Simulation summary

reaction Rh(acac)(cod)* → Rh(cyclo[CH2CH2CHCHCH2CHCHCH])(acac)* + H* on Rh(111) precovered with 15.9 Zn per nm², 1.57 nm² cell, acac: acetylacetonate, cod: 1,5-cyclooctadiene by optB88-vdW//rev-vdW-DF2 (remark: the same calculation in rev-vdW-DF2 missed its lab check on clean surfaces' barriers) => forward activation barrier from the adsorbed reactant 1.60 eV, transition-state energy relative to the gas-phase reactant 0.51 eV
bilayer of GaSe-type GaInS2 (S-In-Ga-S from the bottom) on HfSe2 sliding from AbC AccA to AbC BaaB stacking, stacking listed bottom to top, anions in uppercase, layers strained to a common in-plane lattice constant by optB86b-vdW (remark: not checked against measurements) => lattice parameter 3.726 Å, change in the potential step ΔV = V(vacuum above) − V(vacuum below) -64.8 mV, switchable vertical polarization in 2D (half the absolute difference in areal dipole density between the two states) 0.287 pC/m
silicon dangling bond backed by two Si and one Ge near the interface of SiO2 on Si0.5Ge0.5(001) biaxially strained to Si, 0.8 Å into the Si0.5Ge0.5 from interface 2, total charge 0, reaction: Si-H + NH3 → Si-NH2 + H2 by RPBE (remark: one path at one site in one model; may include a change elsewhere in the stack; not checked against measurements) => forward barrier height 0.98 eV, energy of the transition state relative to the final state 1.01 eV, ΔE_rxn -0.02 eV
baddeleyite-type hafnium(IV) oxide, Y incorporated on the Hf sublattice next to a Cu interstitial defect, charge +1, spin 1/2, about C1 symmetry, nucleus: Cu with 4 O at 1.90 to 1.92 Å and 2 Hf at 2.55 Å, part of the defect and with the most spin by DD-PBE0 on HSE06 geometries (remark: transition-metal guests' couplings missed their lab check; much of the isotropic part may be the PAW potential's error; the orbital term is left out, and may be large) => ⁶³Cu isotropic hyperfine constant -365 MHz
monoclinic zirconium(IV) oxide (P2_1/c), N incorporated on the O sublattice next to N incorporated on the O sublattice, charge +3, spin 1/2, on the O site with 3 Zr at a mean 2.09 Å and the O site with 3 Zr at a mean 2.09 Å, about C1 symmetry, nucleus: Zr with 5 O at 2.01 to 2.13 Å and 2 N at 2.30 to 2.36 Å, 2.3 Å from the atom with the most spin by DD-PBE0 on HSE06 geometries (remark: the isotropic part lacks core polarization) => b(⁹¹Zr) (axial hf coupling, A∥ = a + 2b) -11.2 MHz
amorphous In-Ga-Zn-O (In:Ga:Zn = 1:3:6), O atom (bonded to 1 In, 1 Ga and 2 Zn; to 1 In, 1 Ga and 1 Zn without the defect; 2.59 Å from the defect) at an O vacancy with one H 4.0 Å away (charge -1; as H on metal; the missing O was bonded to 2 Ga and 2 Zn; the metals nearest to the vacant site are Ga at 1.3 Å, Zn at 1.8 Å, Zn at 2.0 Å, Zn at 3.1 Å and Ga at 3.6 Å) by LAK on r2SCAN geometries (remark: such values missed their lab check; a learned potential made the glass; metals trap two of the electrons, and in HSE06 such forms are almost never as stable as charge +1; includes a lasting rearrangement of the glass) => C_Q(¹⁷O) -2.45 MHz
Ga2O3 (amorphous), O atom (bonded to 3 Ga; 3.44 Å from the defect) at an O vacancy (charge +2; the missing O was bonded to 3 Ga; nearest metals Ga at 1.9 Å, Ga at 2.4 Å, Ga at 2.7 Å, Ga at 3.0 Å and Ga at 3.2 Å) by r2SCAN meta-GGA (remark: not checked against measurements; a learned potential made the glass; without the cell's charged background, about 0.2 eV higher per unit of positive charge; with the core hole its sign may differ) => initial-state O 1s core-level binding energy shift relative to the O average in the defect-free film 0.21 eV, initial-state oxygen 1s core-electron binding energy minus that of the same atom without the defect 0.43 eV
bare NiSi(010), in the setting Pnma, whose b is the shortest axis, N atom (bonded to 2 C and Si, and to Si of the surface) of intact adsorbed SiH2(NEt2)2, coverage 0.44 per nm² by r2SCAN ΔSCF on r2SCAN+rVV10 geometries (remark: not checked against measurements; the thin slab distorts; the surface is metastable, as it has a lower form) => core-level N 1s binding-energy shift (relative to N bonded to 2 C and Si in gaseous SiH2(NEt2)2, after adding the adsorbate-free surface's work function) 0.83 eV, initial-state part of the N 1s shift (relative to N bonded to 2 C and Si in gaseous SiH2(NEt2)2, after adding the adsorbate-free surface's work function) 3.27 eV, final-state (screening) part of the N 1s shift (relative to N bonded to 2 C and Si in gaseous SiH2(NEt2)2, after adding the adsorbate-free surface's work function) -2.44 eV
amorphous oxide of In and Zn in the atomic ratio 5:1, O atom (bonded to 4 In; 3.38 Å from the defect) (the higher in coupling of 2 such) at interstitial H (charge +1; as a hydroxyl; nearest metals Zn at 2.4 Å, In at 2.6 Å, In at 2.7 Å, In at 3.0 Å and In at 3.1 Å) by r2SCAN meta-GGA (remark: such values missed their lab check; a learned potential made the glass; the sign means little, as η is near 1) => C_Q(¹⁷O) 1.74 MHz, EFG asymmetry parameter η 0.99
amorphous In-Ga-Zn-O (In:Ga:Zn = 3:2:1), O atom (bonded to 2 In and 2 Zn at 1.98 to 2.35 Å), quenched, defect-free, sample ID 3 by HSE06 on r2SCAN geometries (remark: such values missed their lab check; a learned potential made the glass) => C_Q(¹⁷O) -2.77 MHz
amorphous oxide of In and Zn in the atomic ratio 1:5, O atom (bonded to 4 Zn; 3.55 Å from the defect) at an O vacancy (charge 0; the missing O was bonded to 2 In and 2 Zn; nearest metals In at 1.7 Å, Zn at 1.9 Å, Zn at 2.1 Å, In at 2.9 Å and Zn at 3.2 Å) by r2SCAN meta-GGA (remark: such values missed their lab check; a learned potential made the glass; it may ionize in a larger cell) => C_Q(¹⁷O) -2.81 MHz, EFG asymmetry parameter η 0.30
reaction IrCl(CO)3* + Al* → Ir(CO)3* + AlCl* on Al/Ir-terminated IrAl(110) precovered with 3.9 Al per nm², 1.02 nm² surface supercell by RPBE//rev-vdW-DF2 (remark: an adsorbed state may be short-lived; it may split as it lands; only an estimate, as no saddle converged; the top lies below the separated reactants or products) => reaction barrier referenced to the separately adsorbed reactants -0.28 eV
SiH3SiHSiH3 on CH3-covered C54 TiSi2(111) (Si-terminated, initially 10.3 CH3/nm²), 1.36 nm² surface supercell by rev-vdW-DF2 (remark: this method missed its lab check on clean surfaces; the surface itself rearranges; the layer has a lower arrangement that the search missed; may include a further rebuilding of the surface) => formation energy ΔEf with respect to gaseous SiH4 and H2 0.97 eV
bare 4H-SiC(11-20), C atom (in C2H5S; bonded to 3 H and C) of reacted EtSH (split into C2H5S (on Si) and H (on C)), coverage 0.93 per nm² by PBEsol ΔSCF on r2SCAN+rVV10 geometries (remark: its lab check passed, but had no case like this; other products may be lower) => C 1s BE (vs. E_vac of the adsorbate-free surface, one-point calibration to experiment) 289.85 eV, C 1s binding energy shift relative to the substrate peak 1.75 eV
InGaZnO4 (amorphous, low density, 5.24 g/cm³), In atom (with a share of the trapped electrons; neighbours O at 2.09, 2.19, 2.21 and 2.57 Å; nearest metal In at 2.74 Å; 1.56 Å from the defect) at an O vacancy with one H 3.9 Å away (charge -1; as H on metal; the missing O was bonded to 2 In and 1 Ga; the metals nearest to the vacant site are In at 1.6 Å, In at 2.0 Å, In at 2.9 Å, In at 3.5 Å and Ga at 3.5 Å) by r2SCAN meta-GGA (remark: not checked against measurements; a learned potential made the glass; metals trap two of the electrons, and in HSE06 such forms are almost never as stable as charge +1; without the cell's charged background, about 0.2 eV higher per unit of positive charge; with the core hole its sign may differ) => initial-state In 1s core-level binding energy shift relative to the In average in the defect-free film 0.32 eV, initial-state indium 1s core-electron binding energy minus that of the same atom without the defect -0.02 eV
the gas-phase ligand exchange MoO2Br2 + TiCl4 → MoO2BrCl + TiBrCl3 by transition-state theory with Eckart tunneling on ωB97M-V//ωB97X-D3(BJ) (remark: not checked against measurements; a lower saddle may exist) => log10(k∞/k_coll) at 100 °C -10.0, log10(k∞/k_coll) at 200 °C -9.2, log10(k∞/k_coll) at 300 °C -8.6, log10(k∞/k_coll) at 400 °C -8.2
amorphous Al2O3 on amorphous SiO2, O atom (bonded to 1 Si at 1.70 Å and 2 Al at 1.85 to 1.94 Å; 4.7 Å from the defect's centre; 0.8 Å into the amorphous Al2O3 from the interface) at an O vacancy (charge +2; 2.6 Å into the amorphous Al2O3 from the interface) in a stack by HSE06 hybrid DFT (remark: one small model of the interface) => ground-state intrinsic atomic orbital (IAO) charge on the oxygen atom -0.87 e
α-quartz silicon(IV) oxide, Ge incorporated on the Si sublattice next to S incorporated on the O sublattice, charge +1, spin 1/2, about C1 symmetry, nucleus: O with 2 Si at 1.58 to 1.63 Å, 3.0 Å from the atom with the most spin by r2SCAN on HSE06 geometries (remark: in a test radical the isotropic part was over 25% off the all-electron value) => isotropic part of the ¹⁷O hyperfine tensor -4.13 MHz, anisotropic ¹⁷O hyperfine coupling constant b (A∥ = a + 2b) -6.91 MHz
rutile tin(IV) oxide, F incorporated on the O sublattice next to Ga incorporated on the Sn sublattice, charge +1, spin 1/2, about Cs symmetry, nucleus: O with 1 Ga at 1.97 Å and 2 Sn at 2.09 to 2.10 Å, 2.77 Å from the atom with the most spin, mean of 2 alike by HSE06 hybrid DFT => p-orbital spin population in the atom's PAW sphere 0.026 electrons
amorphous phase of La2Hf2O7, reaction Hf-O + H2O → Hf-OH + H-O of one molecule with one Hf-O bond, single site picked for low TS energy, d(Hf–O) = 2.03 Å, attacked Hf coordination 6 O, leaving O coordination 1 Hf + 3 La, angles to the bond at that O = 87°, 95°, 96° by r2SCAN+rVV10 (remark: this method missed its lab check on reaction energies; a learned potential made the glass; other bonds change too; the search is unsure in glasses with a metal; the molecule falls apart with no barrier; the attacked bond doesn't fully break; the energy may include a settling of the glass) => ΔrG at 25 °C and gas partial pressures of 1 bar each -0.05 eV, ΔrG at 400 °C and gas partial pressures of 1 bar each 0.58 eV, ΔrG at 900 °C and gas partial pressures of 1 bar each 1.38 eV
the aqueous cleavage of the Si-O bond of Si(OH)3-OH by water (helped by ethylenediamine), 3 further explicit waters, etchant at 1 mol/L, associative path by ωB97M-V/SMD//B3LYP-D4 (remark: this method missed its lab check; the change with temperature is unreliable) => overall free-energy barrier ΔG‡ (80 °C, largest climb from the reactants or any earlier minimum) 62.3 kJ mol⁻¹, per-bond log10 TST rate (rate in s⁻¹) for 1 M etchant at T = 80 °C 3.7
amorphous In-Ga-Zn-O (In:Ga:Zn = 10:1:1), H atom (of a hydroxyl; nearest O at 0.996 and 1.51 Å; its O has Zn at 1.93 Å (which has 5 O), In at 2.08 Å (6 O)) at interstitial H (charge +1; as a hydroxyl; nearest metals In at 2.6 Å, In at 2.6 Å, Zn at 2.7 Å, In at 2.8 Å and In at 3.3 Å) by LAK on r2SCAN geometries (remark: such values missed their lab check, which had only other elements; a learned potential made the glass) => NQCC C_Q for ²H 0.188 MHz, EFG asymmetry parameter η 0.09
gas-phase formation of Al(CH3O)2F and HF from Al(CH3O)F2 and CH3OH by protonolysis by collision-limit rate theory on PBE0-D3(BJ)//ωB97X-D3(BJ) (remark: the same calculation in ωB97M-V missed its lab check on rates; no saddle was found, and the real rate may be far lower; the pair may be trapped as a complex) => log10 of the upper-bound bimolecular rate constant in cm³/(molecule·s) at 100 °C (high-pressure limit) -16.4, log10 of the upper-bound bimolecular rate constant in cm³/(molecule·s) at 200 °C (high-pressure limit) -15.1, log10 of the upper-bound bimolecular rate constant in cm³/(molecule·s) at 300 °C (high-pressure limit) -14.2, log10 of the upper-bound bimolecular rate constant in cm³/(molecule·s) at 400 °C (high-pressure limit) -13.6
biaxially strained (−3.0%) clean Si(001)-(2×1), neutral Sb atom on Si's site, surface cell area 2.22 nm² by rev-vdW-DF2//r2SCAN+rVV10 (remark: r2SCAN+rVV10 missed its lab check; may include the trapping of the dopant's carrier) => segregation energy from the ninth to the top atomic layer, negative if favourable -1.72 eV, segregation energy from the ninth to the second atomic layer, negative if favourable -0.54 eV, ΔE_seg (L9 → L3, trough site between dimer rows), <0 favourable -0.25 eV, segregation energy from layer 9 to layer 3 (beneath a dimer row), negative if favorable -0.21 eV, segregation energy from the ninth to the fourth atomic layer (between the dimer rows), negative if favourable -0.29 eV, segregation energy from the ninth to the fourth atomic layer (under a dimer row), negative if favourable -0.15 eV
α-aluminum(III) oxide, Cl incorporated on the O sublattice next to Zn incorporated on the Al sublattice, charge +1, spin 1/2, about C1 symmetry, nucleus: O with 3 Al at 1.87 to 2.03 Å, with the most spin by r2SCAN on HSE06 geometries => oxygen-17 quadrupole coupling constant (QCC) -10.3 MHz, Voronoi spin population of the atom 0.660 electrons
zinc-blende boron monophosphide, Na incorporated on the B sublattice, +1 charge state, spin 1/2, Na relaxed off-center by r2SCAN + T-matrix (remark: not checked against measurements; leaves out scattering by the defect's spin or reorientation; rough, as its spin state depends on the k-points; rough, as an atom is too loosely held to be harmonic; its structure depends on the supercell's size) => ν_res, lowest resonant scattering frequency of phonons, sharp or broad, from phase shifts 1.4 THz
beta-trisilicon tetranitride, Ag incorporated on the Si sublattice, charge 0, spin 3/2, about Cs symmetry, nucleus: Si with 4 N at 1.71 to 1.74 Å, 4.13 Å from the atom with the most spin, mean of 2 alike by DD-PBE0 on HSE06 geometries (remark: the isotropic part lacks core polarization) => isotropic part of the ²⁹Si hyperfine tensor 5.14 MHz, ²⁹Si anisotropic hyperfine parameter b (with A∥ = a + 2b) -0.53 MHz
amorphous Si4O5N2, reaction Si-N + H2 → Si-H + H-N of one molecule with one Si-N bond, lowest found in a search over such bonds by PBE0-D3(BJ) on r2SCAN+rVV10 geometries (remark: barely checked against measurements; a learned potential made the glass; probably about 0.2 eV too low, to judge by coupled cluster on molecules) => ΔE‡ (relative to the separated gas molecule and glass) 1.16 eV
gaseous MgCl(OiPr), name: chloro(isopropoxo)magnesium by binary-encounter-Bethe (BEB) theory on G0W0 levels//ωB97X-D3(BJ) (remark: not checked against measurements) => Maxwellian electron-impact ionization rate coefficient at Te = 2 eV 3.6e-16 m³/s, Maxwellian electron-impact ionization rate coefficient at Te = 3 eV 3.2e-15 m³/s, Maxwellian electron-impact ionization rate coefficient at Te = 5 eV 2.2e-14 m³/s, Maxwellian electron-impact ionization rate coefficient at Te = 10 eV 1.2e-13 m³/s
antipolar o-Hf0.5Zr0.5O2 (211) film (Pbca, freestanding, 5 cation layers thick), Miller indices referred to a 10.0 × 5.2 × 5.1 Å cell, alternating Hf and Zr planes, 3 HF adsorbed per 90 Å² cell on each surface by r2SCAN+rVV10 (remark: the same calculation in HSE06 missed its lab check; sensitive to the arrangement of H; the k-mesh can miss a band edge) => depth of the bulk valence band maximum below the higher of the two surface vacuum levels 7.93 eV, ionization energy from the bulk VBM at the surface with the lower vacuum level 7.24 eV
gas-phase formation of W(OH)4F2 and HF from W(OH)3F3 and H2O by protonolysis by ωB97M-V//ωB97X-D3(BJ) => Eckart tunneling coefficient of the highest-lying transition state at 100 °C 1, Eckart tunneling coefficient of the highest-lying transition state at 200 °C 1, Eckart tunneling coefficient of the highest-lying transition state at 300 °C 1, Eckart tunneling coefficient of the highest-lying transition state at 400 °C 1
Ta (P42/mnm), interstitial S, under 1 bar each of H2S and H2, if no compound forms by PBEsol on rescaled r2SCAN geometries (remark: not checked against measurements; beyond the dilute limit, so only a formal value) => log₁₀ solubility of S (S/host atomic ratio) at 100 °C 3.5, log₁₀ solubility of S (S/host atomic ratio) at 400 °C 0.5, log₁₀ solubility of S (S/host atomic ratio) at 800 °C -0.8